We ran DFT-r2SCAN on an O atom (bonded to 4 In; 3.40 Å from the defect) at an O vacancy (charge +2; the missing O was bonded to 4 In; nearest metals In at 2.1 Å, In at 2.2 Å, In at 2.4 Å, In at 2.6 Å and In at 3.5 Å) in a-In-Ga-O (cation ratio In:Ga = 3:1) (remark: such values missed their lab check; a learned potential made the glass; the structure isn't a minimum in HSE06) and found that its ¹⁷O C_Q is -3.46 MHz and its EFG asymmetry parameter η is 0.59. When the reaction Ni(CH2CHCH2)2* → Ni(CH2CHCH2)(CH2CHCH)* + H* on Ni-terminated δ-Ni2Si(100) (axes b < a < c) precovered with 2.9 N(CH3)2 per nm² (1.05 nm² cell) is calculated with harmonic transition-state theory on rev-vdW-DF2 (remark: this method missed its lab check on clean surfaces' barriers; the layer rearranges into a higher form than its reference, and a lower one may exist; may be too fast, as any rise to the separated fragments isn't counted), the log10 of the reactive sticking probability at 300 °C, assuming no blocking by the layer is 0.0. When a Cl atom (bonded to Al; accepting 2 H bonds from N) of intact adsorbed AlMe2Cl on AlN(10-10) with coadsorbed NH2 and H, one on each first-layer Al and N atom, respectively (coverage 1.08 per nm²) is calculated with HSE06 ΔSCF on r2SCAN+rVV10 geometries (remark: its lab check passed, but had no case like this), the Cl 2p3/2 BE (vs. E_vac of the adsorbate-free surface, one-point calibration to experiment) is 202.93 eV. When the elementary step CH3F* + * → CH3* + F* on Rh(100) is calculated with harmonic transition-state theory on r2SCAN+rVV10//rev-vdW-DF2 (remark: the same calculation in rev-vdW-DF2 missed its lab check on barriers; a lower path, on which other bonds change too, may exist), the log10 k_fwd (s⁻¹) at 200 °C is -0.6, the log10 k_fwd (s⁻¹) at 300 °C is 1.8, the log10 k_fwd (s⁻¹) at 400 °C is 3.5, the 300 °C reverse rate constant per site at unit coverages, log10(k/s⁻¹) is -6.4 and the base-10 logarithm of the reactive sticking coefficient at 300 °C is -9.5. We ran r2SCAN+rVV10 on a neutral Ga atom on Ge's site in clean Ge(001)-2×1, strained by −3.0% in its plane (1.20 nm² cell) (remark: this method missed its lab check) and found that its E_seg(9→1), top layer, negative = favourable is -0.37 eV, its segregation energy to the 2nd atomic layer from the 9th (negative = energetically favored) is 0.02 eV, its segregation energy from the ninth to the third atomic layer (between the dimer rows), negative if favourable is -0.11 eV, its energy of the atom in the third layer under a dimer row relative to the ninth layer is -0.04 eV, its segregation energy from the ninth to the fourth atomic layer (between the dimer rows), negative if favourable is -0.05 eV and its segregation energy to the 4th atomic layer from the 9th, under a dimer row (negative = energetically favored) is 0.06 eV. We ran rev-vdW-DF2 on adsorbed Al(C2H5)3 splitting into adsorbed Al(C2H5)2 and adsorbed C2H5 on the Al-terminated (110) facet of Al3Ti, precovered with 2.9 N(CH3)2 nm⁻² (1.4 nm² cell) (remark: this method missed its lab check on clean surfaces' barriers; it may split as it lands) and found that its activation energy (Ea) relative to the adsorbed reactant state is 0.37 eV. When a shorted capacitor of polar (Pca21) Hf0.5Zr0.5O2 (111) between Ru(0001) electrodes (6 cation planes thick, ordered alloy, hcp Ru strained to fit the film, abrupt single-domain model, polarization counted from cubic fluorite, with Al in place of the metal of the electrode's first plane at its top interface, at the bottom electrode) is calculated with r2SCAN+rVV10 (remark: this method missed its lab check; includes any change in the interface's bonding), the electron barrier change ΔΦn upon polarization switching (away from the electrode minus toward it) is -0.31 eV and the effective screening length of the electrodes is -0.038 Å. When the reaction GaF3(g) + SiHCl3(g) → Ga(SiCl3)F2(g) + HF(g) is calculated with r2SCAN-D4//ωB97X-D3(BJ) (remark: not checked against measurements), the H(TS) − H(separated reactants) at 298 K on the singlet (S = 0) surface is 106.2 kJ/mol. We ran DFT-HSE06 on a near-interface titanium interstitial in SiO2/Si(001) model 2 (1.0 Å into the Si from interface 1, bonded to 3 O + 1 Si at charge +2, bonded to 3 O + 1 Si at charge -1) (remark: one site in one model; a metastable level; includes rebonding) and found that its vertical charge transition level above the Si VBM (charge 0 → -1) is 1.20 eV, its Franck-Condon relaxation energy in charge state -1 after the vertical transition from 0 is 0.46 eV, its vertical charge transition level above the Si VBM (charge -1 → 0) is 0.69 eV, its Franck-Condon relaxation energy in charge state 0 after the vertical transition from -1 is 0.05 eV and its offset ΔQ of the potential energy minima in the configuration coordinate diagram, 0/-1 is 10.1 amu^½ Å. When the reaction Si2H6* → 2 SiH3* on Si/Ti-terminated Ti5Si3(0001) is calculated with rev-vdW-DF2 (remark: not checked against measurements; the program warned about an electronic state), the reaction energy at infinite separation of the adsorbed species is -1.78 eV. When the first transition state in the aqueous cleavage of the Si-Si bond of SiH3-SiH3 (a cluster model of silicon) by F⁻ (1 further explicit water, etchant at 1 mol/L, associative path; at this point: Si-F forms) is calculated with ωB97M-V/SMD//B3LYP-D4, the Si-Si Wiberg bond order (bond to the leaving group) is 0.99, the q_IAO(central Si) is 0.49 e, the IAO charge on the leaving Si is 0.37 e and the Si-F Wiberg bond order (forming bond) is 0.17. We ran DFT-r2SCAN on an O atom (bonded to 2 In and 2 Zn at 1.85 to 2.36 Å) in amorphous In-Zn oxide (In:Zn = 1:1) (defect-free, quenched sample 7) (remark: such values missed their lab check; a learned potential made the glass) and found that its ¹⁷O C_Q is 2.65 MHz and its EFG asymmetry parameter η is 0.65. When an In atom (bonded to 5 O; 2.76 Å from the defect) at interstitial H (charge -1; as a hydroxyl; nearest metals Zn at 2.6 Å, Zn at 2.6 Å, In at 2.6 Å, In at 2.8 Å and In at 2.8 Å) in amorphous In-Ga-Zn oxide (In:Ga:Zn = 2:1:3) is calculated with DFT-r2SCAN (remark: not checked against measurements; a learned potential made the glass; it may ionize in a larger cell; metals trap two of the electrons, and in HSE06 such forms are almost never as stable as charge +1; includes a lasting rearrangement of the glass; without the cell's charged background, about 0.2 eV higher per unit of positive charge; with the core hole its sign may differ), the initial-state In 1s core-level shift (CLS) from the mean In binding energy in the defect-free film is 0.36 eV and the initial-state In 1s core-level shift (CLS) from the same atom's binding energy in the pristine structure is 0.11 eV. When an Al substitutional on Sc (AlSc) in cubic scandium sesquioxide (Ia-3) (on the Sc site with 6 O neighbours at a mean 2.12 Å, net spin 0 μB at charge 0 and 1 μB at charge -1) is calculated with HSE06 + one-dimensional multiphonon theory (remark: from an extrapolated curve; such values missed their lab check badly, and real capture can be far faster), the direct MPE electron capture cross section at 300 K (initial charge 0) is 1e-19 cm², the direct MPE electron capture cross section at 150 K (initial charge 0) is 2.5e-21 cm², the direct MPE electron capture cross section at 450 K (initial charge 0) is 7.3e-19 cm², the electron capture coefficient Cn at 300 K by direct multiphonon capture, initial charge state 0 is 1.2e-12 cm³/s and the apparent activation energy for thermally activated electron capture, from σn(T) near 300 K, capture at charge 0 is 0.14 eV. We ran DFT-r2SCAN on an O atom (bonded to 1 In and 3 Zn at 1.96 to 2.11 Å) in amorphous In-Ga-Zn oxide (In:Ga:Zn = 5:1:3) (defect-free, quenched sample 6) (remark: such values missed their lab check; a learned potential made the glass) and found that its ¹⁷O C_Q is 2.47 MHz and its EFG asymmetry parameter η is 0.56. We ran rev-vdW-DF2//r2SCAN+rVV10 on the ligand transfer F* + BCl3 → Cl* + BFCl2, which hands Cl to a top Al atom (originally bonded to 2 O and 2 F; already with 1 Cl in place of as many F) on fluorinated α-Al2O3(0001) with 10.2 F/nm² (1.37 nm² cell) (remark: r2SCAN+rVV10 missed its lab check on barriers; a lower path may exist; the saddle may be that of another motion; the starting surface has a lower form) and found that its intrinsic activation energy (relative to the adsorbed reactant) is 2.31 eV, its transition-state energy relative to the separated reactants is 1.98 eV, its reverse barrier height referenced to the adsorbed products is 1.54 eV and its largest cumulative energy rise from any state to a later one on the reaction and desorption pathway is 2.31 eV. When the reaction RhCl(CO)2* → Rh(CO)2* + Cl* on Si-terminated MnP-type RhSi(011) (axes b < a < c) precovered with 12.6 H per nm² (1.58 nm² cell) is calculated with harmonic transition-state theory on RPBE//rev-vdW-DF2 (remark: the layer rearranges into a higher form than its reference, and a lower one may exist; it may split as it lands; may be too fast, as any rise to the separated fragments isn't counted), the log10 k_fwd (s⁻¹) at 200 °C is 5.0, the log10 k_fwd (s⁻¹) at 300 °C is 6.3 and the log10 k_fwd (s⁻¹) at 400 °C is 7.2. When near-interface O vacancy in Al2SiO5/GaN(0001) (3.0 Å into the amorphous Al2SiO5 from interface 1, the Ga face, (0001), of GaN against Al2SiO5, at a site bonded to 1 Al + 1 Si) is calculated with HISS (remark: one site in one model; a metastable level in HSE06; includes a wider rearrangement of the stack; not converged with the cell's size; a lower structure may be missing; the same calculation in HSE06 missed its lab check), the ε(+2/+1) − E_VBM, GaN is 3.40 eV. When the reaction SiCl2* → SiCl* + Cl* on Si-terminated Mo3Si(110) precovered with 14.8 F per nm² (1.35 nm² cell) is calculated with harmonic transition-state theory on RPBE//rev-vdW-DF2 (remark: the surface itself rearranges; the layer rearranges into a higher form than its reference, and a lower one may exist; the layer has a lower arrangement that the search missed; the barrier may be too high, as the path starts above the reactants' lowest state; counts from the reactant's rearranged layer; the top may be too high, as its layer is in a higher form than the reactant's; may include a further rebuilding of the surface; only an estimate, as no saddle converged), the 300 °C reverse rate constant per site at unit coverages, log10(k/s⁻¹) is -0.4. We ran rev-vdW-DF2 on AlClI(ads) → AlI(ads) + Cl(ads) on Al/Cu-terminated η2-CuAl(001) in the b < c < a axis setting (remark: this method missed its lab check) and found that its activation energy (Ea) relative to the adsorbed reactant state is 0.40 eV. We ran DFT-r2SCAN on an O atom (bonded to 1 Ga and 2 Zn; 3.64 Å from the defect) at interstitial H (charge -1; as a hydroxyl; nearest metals Zn at 2.3 Å, Zn at 2.4 Å, In at 3.0 Å, Ga at 3.0 Å and In at 3.0 Å) in a-InGaZnO4 cooled at a rate of 270 × 10¹² K/s (remark: not checked against measurements; a learned potential made the glass; metals trap two of the electrons, and in HSE06 such forms are almost never as stable as charge +1; without the cell's charged background, about 0.2 eV higher per unit of positive charge; with the core hole its sign may differ) and found that its initial-state O 1s core-level shift (CLS) from the mean O binding energy in the defect-free film is -0.28 eV and its initial-state O 1s core-level shift (CLS) from the same atom's binding energy in the pristine structure is -0.45 eV. When the CH3CHI adsorbate on Ru(0001) with an existing adlayer of 1.9 C5H4Me per nm² (1.59 nm² cell) is calculated with rev-vdW-DF2 (remark: this method missed its lab check on clean surfaces; an adsorbed state may be short-lived), the formation energy relative to CH4(g), HI(g) and H2(g) is 2.03 eV. When Bi migration by the interstitial mechanism in WN (Pm-3m) is calculated with DFT-r2SCAN (remark: not checked against measurements; a lower path may be missing), the Em (3D) is 4.21 eV, the solution energy at the highest saddle point, relative to bulk Bi is 11.55 eV and the diffusion barrier between interstitial sites, excluding paths that rest on a host atom's site is 4.19 eV. When the [Ti(C2O4)2(H2O)3] species in an aqueous medium (pentagonal bipyramidal, singlet, ligand bound by 4 carboxyl O; ligand, in any protonation state: oxalate) is calculated with ωB97M-V/SMD//B3LYP-D4 with 12 explicit outer waters, the total intrinsic atomic orbital (IAO) charge on the outer waters is 0.32 e.